Calculated properties

We ran r2SCAN on Co1 Ru1 Si2 [P21] and found that its mean atomic volume is 12.0 Å3/atom. We ran r2SCAN on Na2Li2Sr2CaSi2N6 [Cm] and found that its K0 is 75 GPa. We ran r2SCAN on the O18 Pt1 Sr6 Ti5(10-1) surface [C2/m] (on: cation) (remark: with the H2O split) and found that its energy change upon H2O adsorption on a metal or metalloid ion is -1.57 eV. When Sr2Y2Cu5Al [R3m] is calculated with r2SCAN, the shear modulus is 14 GPa and the E is 39 GPa. When Cu2 Ni1 Sr3 [P-3m1] is calculated with r2SCAN, the shear modulus is 11 GPa and the E is 29 GPa. When the C3 S2 Zr5(01-12) surface [R-3m] is calculated with r2SCAN, the γ_surf is 1.86 J m-2. When Lu2 O8 U1 Zr1 [I-4] is calculated with HSE06, the calculated bandgap is 3.69 eV. We ran r2SCAN+U on Fe3 O24 Se6 Zn2 [P-1] and found that its mean atomic volume is 16.2 Å3/atom.